Calculated properties

formula & symmetry & system & theory & remark & result \\
\hline
cubic diamond (carbon) & - & Ag in an interstitial position (Ag$_{i}$) & r²SCAN with HSE06 band edges & a lower state may be missing; not converged with the cell's size & ZPL position for electron capture by a center of charge +1 3.15 eV; Franck-Condon shift d$_{FC}$ for capture of an electron by a center of charge +1 0.84 eV; ⟨ħω⟩ (e⁻ capture, initial q = +1) 56 meV; lower bound on the electron–phonon coupling strength (Huang–Rhys S) for electron capture at defect charge +1 15.2; classical NMP barrier (e⁻ capture, initial charge state +1) 1.57 eV; free-to-bound emission linewidth at 300 K (electron capture in charge state +1) 0.57 eV \\
bixbyite diindium trioxide & - & Ir dopant on an In site (Ir$_{In}$), 8a site, CN = 6 (O), d$_{avg}$ = 2.18 Å & r²SCAN with HSE06 band edges & a lower state may be missing & ZPL (h⁺ capture at q = +1) 1.34 eV; reorganization energy for hole capture by the q = +1 defect 0.55 eV; avg. phonon energy (h⁺ capture at q = +1) 59 meV; lower bound to the Huang-Rhys S factor for hole capture at a centre in charge state +1 9.3; classical NMP hole-capture barrier (initial charge state +1) 0.29 eV; luminescence band width at 300 K for capture of a hole by the defect with charge +1 0.47 eV \\
ordered In$_{0.125}$Al$_{0.875}$N & Cm & Nb dopant on an In site (Nb$_{In}$), ordered phase of the alloy & HSE & - & ZPL (h⁺ capture at q = +1) 2.80 eV; reorganization energy for hole capture by the q = +1 defect 0.72 eV; avg. phonon energy (h⁺ capture at q = +1) 90 meV; lower bound to the Huang-Rhys S factor for hole capture at a centre in charge state +1 8.0; classical NMP hole-capture barrier (initial charge state +1) 1.49 eV; PL peak position for radiative hole capture by the +1 charge state 2.08 eV \\
α-Al2O3 & R-3c & Gd on Al's site & r²SCAN with HSE06 band edges + a polaron self-interaction correction & - & ZPL position for electron capture by a center of charge +1 6.84 eV; Franck-Condon shift d$_{FC}$ for capture of an electron by a center of charge +1 1.60 eV; ⟨ħω⟩ (e⁻ capture, initial q = +1) 84 meV; lower bound on the electron–phonon coupling strength (Huang–Rhys S) for electron capture at defect charge +1 19.1; classical NMP barrier (e⁻ capture, initial charge state +1) 4.30 eV; free-to-bound emission linewidth at 300 K (electron capture in charge state +1) 0.90 eV \\
bixbyite lanthanum sesquioxide & - & Bi dopant on a La site (Bi$_{La}$), 8a site, CN = 6 (O), d$_{avg}$ = 2.45 Å & r²SCAN with HSE06 band edges & - & ZPL position for electron capture by a center of charge +2 3.21 eV; Franck-Condon shift d$_{FC}$ for capture of an electron by a center of charge +2 1.16 eV; ⟨ħω⟩ (e⁻ capture, initial q = +2) 62 meV; lower bound on the electron–phonon coupling strength (Huang–Rhys S) for electron capture at defect charge +2 18.8; classical NMP barrier (e⁻ capture, initial charge state +2) 0.91 eV; free-to-bound emission linewidth at 300 K (electron capture in charge state +2) 0.69 eV \\
zinc-blende AlAs & F-43m & vanadium (V, which isn't a vacancy) on Al's site & r²SCAN with HSE06 band edges & this method missed its lab check on levels & ZPL (h⁺ capture at q = -1) 1.84 eV; reorganization energy for hole capture by the q = -1 defect 0.17 eV; avg. phonon energy (h⁺ capture at q = -1) 33 meV; lower bound to the Huang-Rhys S factor for hole capture at a centre in charge state -1 5.2; classical NMP hole-capture barrier (initial charge state -1) 4.02 eV; luminescence band width at 300 K for capture of a hole by the defect with charge -1 0.24 eV \\
wurtzite beryllium monoxide & - & C dopant on an O site (C$_{O}$) & r²SCAN with HSE06 band edges & - & ZPL (h⁺ capture at q = -2) 5.15 eV; reorganization energy for hole capture by the q = -2 defect 1.36 eV; avg. phonon energy (h⁺ capture at q = -2) 117 meV; lower bound to the Huang-Rhys S factor for hole capture at a centre in charge state -2 11.6; classical NMP hole-capture barrier (initial charge state -2) 2.66 eV; luminescence band width at 300 K for capture of a hole by the defect with charge -2 0.95 eV \\
cristobalite-like germanium(IV) selenide & I$\bar{4}$2d & As dopant on a Ge site (As$_{Ge}$) & DD-RSH-CAM & a charge may not be stable; this method missed its lab check on levels & ZPL (h⁺ capture at q = 0) 1.45 eV; reorganization energy for hole capture by the q = 0 defect 0.67 eV; avg. phonon energy (h⁺ capture at q = 0) 18 meV; lower bound to the Huang-Rhys S factor for hole capture at a centre in charge state 0 36.9; classical NMP hole-capture barrier (initial charge state 0) 0.22 eV; PL peak position for radiative hole capture by the 0 charge state 0.78 eV \\